- LaCo2Ge2 [I4/mmm], (103) surface: r2SCAN surface energy 1.1 J/m^2
- triclinic zinc molybdenum oxide (001): r2SCAN surface energy 0.4 J/m^2
- GdLa2O3 (0001) [No. 164]: r2SCAN surface energy 1.0 J/m^2
- WC-type hafnium monosulfide (10-11): r2SCAN+rVV10 surface energy 2.0 J/m^2
- In2Hg2Na (112) [No. 139]: r2SCAN surface energy 0.3 J/m^2
- HgCuAgSiS4 (101) [No. 82]: r2SCAN+rVV10 surface energy 0.5 J/m^2
- Co2YGe2 (103) [No. 139]: r2SCAN surface energy 1.3 J/m^2
- TiTbSi (001) [No. 129]: r2SCAN surface energy 0.8 J/m^2